Computed values

Task: estimate the rev-vdW-DF2 result for the band of the antisymmetric N-H stretch of hydrogen-bonded NH2 bonded to Si (one mode per cell) on a-Si₃N₄ surface (4.3 NH₂ nm⁻², 4.3 NH nm⁻²) (1.2 nm² cell) (remark: not checked against measurements; one small patch, and a learned potential made the glass).
Answer: infrared band strength per cell for out-of-plane polarisation 0.8 km/mol

Q: What does r2SCAN+rVV10 give for the band of the rock of CH3 bonded to N (mixed with the rock of CH3 bonded to C; the higher in wavenumber of 2 such; 2 modes per cell) at the reacting site after the step N-H* + Hf(NEtMe)4 → N-Hf(NEtMe)3* + HNEtMe on NH₂-terminated α-cristobalite SiO₂(101) (4.9 NH₂/nm²) (1.6 nm² cell) (remark: not checked against measurements; one of several forms of this termination; the product may have lower forms)?
A: The infrared band strength per cell for out-of-plane polarisation is 2.1 km/mol.

Q: What does r2SCAN+rVV10 give for the band of the bend of SiH bonded to three Ge (2 modes per cell) at the reacting site before the step Si-H* + HfCl4 → Si-HfCl3* + HCl on H:Si₀.₅Ge₀.₅(100)-2×1 with both atoms of every dimer singly H-terminated (1.2 nm² cell) (remark: not checked against measurements; this method's intensities are noisy on Si and Ge, and weak ones by twofold or more; one random arrangement of the alloy)?
A: The infrared band strength per cell for out-of-plane polarisation is 0.2 km/mol.

Q: What does rev-vdW-DF2 give for the band of the wag of SiH2 bonded to C and Ge (mixed with the rock of CH3 bonded to Si; Si-C stretch of CH3 bonded to Si; one mode per cell) at the reacting site after the step SiH3CH3(g) → SiH2CH3* + H* (at two bonded surface atoms (bare Ge and bare Ge)) on otherwise H-saturated Ge(110) surface (1.4 nm² cell) (remark: not checked against measurements; the product may have lower forms)?
A: The infrared band strength per cell for out-of-plane polarisation is 8.7 km/mol.

Task: estimate the r2SCAN+rVV10 result for the band of the twist of SiH2 bonded to two Si (2 modes per cell) at the reacting site before the step H* + H* → H2(g) (with both atoms from the first of two neighbouring top atoms that aren't dimerised (SiH-H and SiH-H); each site atom also has an outer H) on hydrogen-terminated Si(001) 2×1 surface (2.4 nm² cell) (remark: not checked against measurements; this method's intensities are noisy on Si and Ge, and weak ones by twofold or more).
Answer: infrared band strength per cell for out-of-plane polarisation 0.2 km/mol

Task: estimate the r2SCAN+rVV10 result for the band of the antisymmetric deformation of CH3 bonded to O (6 modes per cell) at the reacting site after the step O-H* + Hf(OMe)4 → O-Hf(OMe)3* + MeOH on hydroxylated m-HfO₂(1̄11) surface (OH coverage: 2.3 nm⁻² terminal, 2.3 nm⁻² bridging) (1.3 nm² cell) (remark: not checked against measurements; the product may have lower forms).
Answer: infrared band strength per cell for out-of-plane polarisation 3.7 km/mol

Q: What does r2SCAN+rVV10 give for the band of the bend of OH bonded to two Al (mixed with the bend of OH bonded to two Al and Mo; the 2nd highest in wavenumber of 4 such; 5 modes per cell) at the reacting site after the step O-H* + O-MoF5* → (O)2MoF4* + HF (earlier: MoF6 binds at O-H and loses F as HF) on hydroxylated α-Al₂O₃(0001) surface with 15.3 bridging OH groups per nm² (1.4 nm² cell) (remark: not checked against measurements; the product may have lower forms)?
A: The infrared band strength per cell for out-of-plane polarisation is 31 km/mol.

Q: What does r2SCAN+rVV10 give for the band of the Al-N stretch of NH2 bonded to Al (mixed with the motion of the slab's own bonds; wag of NH2 bonded to Al; the lower in wavenumber of 2 such; 11 modes per cell) on AlN(0001), with NH2 on three in four of the top Al atoms and NH3 on the rest (1.0 nm² cell) (remark: not checked against measurements; the slab has an unscreened polarization field)?
A: The infrared band strength per cell for out-of-plane polarisation is 29 km/mol.

Task: estimate the r2SCAN+rVV10 result for the band of the Mo-Cl stretch of Cl bonded to Mo (mixed with the skeletal bend at Mo bonded to C, Cl and two O; one mode per cell) at the reacting site after the step C-H* + MoO2Cl2 → C-MoO2Cl* + HCl on diamond(111), with one H on each top C atom (0.9 nm² cell) (remark: not checked against measurements; the product may have lower forms).
Answer: infrared band strength per cell for out-of-plane polarisation 11 km/mol